Computed values

compound & system & method & remark & result \\
\hline
bare, unpassivated (110) RuAl & Si atom (bonded to 2 Cl, and to 2 Ru of the surface) of intact adsorbed SiCl2, θ = 1.00 nm⁻² & PBEsol ΔSCF on r²SCAN+rVV10 geometries & not checked against measurements; at best metastable, as a reacted form is lower & Si 2p3/2 CLS relative to Si coordinated to 2 Cl in an isolated SiCl2 molecule, with the pre-adsorption surface work function added -4.29 eV \\
H2O2 on CH3-passivated amorphous SiO2 with 4.1 Si-bound CH3 groups per square nanometre & molecularly adsorbed at 0.69 per nm² & HSE06-D3//r²SCAN+rVV10 & not checked against measurements; one small patch, and a learned potential made the glass; at best metastable, as a reacted form is lower in r2SCAN+rVV10 & energy of adsorption, negative when adsorption is favorable -0.47 eV \\